DFT results

Within r2SCAN, CaSc3In4 [R-3m, #166] is found to have a Ca 3d partial density of states at the Fermi level per eV per Ca atom of 0.52, a Sc 3d partial density of states at the Fermi level per eV per Sc atom of 1.14, an In 5s partial density of states at the Fermi level per eV per In atom of 0.037 and an In 5p partial density of states at the Fermi level per eV per In atom of 0.22.

Within r2SCAN, Pd8SnAs2 [C2/m, #12] is found to have a Pd 4d partial density of states at the Fermi level per eV per Pd atom of 0.29, a Sn 5s partial density of states at the Fermi level per eV per Sn atom of 0.069, a Sn 5p partial density of states at the Fermi level per eV per Sn atom of 0.58, an As 4s partial density of states at the Fermi level per eV per As atom of 0.069 and an As 4p partial density of states at the Fermi level per eV per As atom of 0.42.

Sc5Rh6Zn [Immm, #71] was studied in r2SCAN, where its Sc 3d partial density of states at the Fermi level per eV per Sc atom equals 0.30, its Rh 4d partial density of states at the Fermi level per eV per Rh atom equals 0.12 and its Zn 3d partial density of states at the Fermi level per eV per Zn atom equals 0.009.

Within r2SCAN, Sc6IrCu2 [Immm] is found to have a Sc 3d partial density of states at the Fermi level per eV per Sc atom of 0.81, an Ir 5d partial density of states at the Fermi level per eV per Ir atom of 0.12 and a Cu 3d partial density of states at the Fermi level per eV per Cu atom of 0.082.